First-principles data

Crystal & Space group & Method & Remark & Poisson's ratio (Hill average) & Longitudinal speed of sound in a polycrystal [km/s] & Transverse speed of sound in a polycrystal [km/s] & Elastic Debye temperature [K] \\
\hline
orthorhombic SnMnSrSb & Cmcm & DFT-PBEsol & - & 0.349 & 3.518 & 1.692 & 191.4 \\
NbW2Pt3 & P4/mmm & DFT-PBEsol & - & 0.285 & 5.142 & 2.817 & 376.5 \\
cubic AlSc$_{3}$O & Pm$\bar{3}$m & DFT (LDA) & - & 0.235 & 7.687 & 4.525 & 595.3 \\
cubic Cu$_{4}$PdSr & F$\bar{4}$3m & DFT-PBEsol & - & 0.346 & 4.310 & 2.089 & 283.6 \\
cubic GaIrRuTi & F$\bar{4}$3m & DFT-PBEsol & - & 0.284 & 5.835 & 3.205 & 443.4 \\
cubic GaSc$_{3}$N & Pm$\bar{3}$m & DFT-PBEsol & - & 0.191 & 7.421 & 4.587 & 593.5 \\
cubic PbMg$_{6}$O$_{8}$ & Fm$\bar{3}$m & PBEsol+D3(BJ) & - & 0.219 & 7.125 & 4.274 & 644.3 \\
cubic GaBeB & F$\bar{4}$3m & AM05 & - & 0.191 & 7.815 & 4.829 & 732.1 \\
Rb2LiAlCl6 & Fm-3m & DFT-PBEsol & - & 0.261 & 3.985 & 2.265 & 262.0 \\
Ti3N & Cmmm & DFT-PBEsol & - & 0.304 & 6.965 & 3.695 & 517.7 \\
Ba2ScFeO6 & Fm-3m & LC-ωPBE & not the ground state & 0.237 & 7.117 & 4.177 & 594.3 \\
WMoRu2 & Cmmm & DFT-PBEsol & - & 0.314 & 5.983 & 3.116 & 426.2 \\